According to RPBE//r2SCAN+rVV10, the removal of one surface atom as TiI3(g) on bare TiN(100) following iodine adsorption, 11.2 × 10¹⁴ cm⁻² I added (cell area 0.71 nm²) (remark: not checked against measurements; a rebuilt layer, which a real surface needn't reach; an upper bound) has an E<sub>removal</sub> (easiest site found, any ligands from the surface) of 0.72 eV. According to RPBE on r2SCAN geometries, a Co substitutional on Zr (CoZr) in ZrSi<sub>2</sub> (zirconium disilicide) (Cmcm) (chemical potentials bounded by the elemental phases or spontaneous vacancy formation, competing compounds not considered) (remark: not checked against measurements) has a solution energy of Co under Zr-rich conditions, relative to bulk Co of 2.54 eV and a solution energy of Co under Si-rich conditions, relative to bulk Co of 0.87 eV. At the r2SCAN with semicore states level, a Zn atom (bonded to 3 O at 1.89 to 1.96 Å) in amorphous Ga-Zn-O with Ga:Zn = 1:2 (defect-free, melt-quenched sample 6) (remark: such values missed their lab check; a learned potential made the glass) shows an electric quadrupole interaction constant C_Q(⁶⁷Zn) of 50.3 MHz. At the transition-state theory with Eckart tunneling on ωB97M-V//ωB97X-D3(BJ) level, the gas-phase protolysis Mo(CH3O)Cl4 + CH3OH → Mo(CH3O)2Cl3 + HCl (remark: this method missed its lab check on rates; overstated, as the saddle lies below the reactants) shows a high-pressure-limit log₁₀(reaction efficiency per collision) at 100 °C of -4.3, a high-pressure-limit log₁₀(reaction efficiency per collision) at 200 °C of -4.6, a high-pressure-limit log₁₀(reaction efficiency per collision) at 300 °C of -4.8 and a high-pressure-limit log₁₀(reaction efficiency per collision) at 400 °C of -4.9.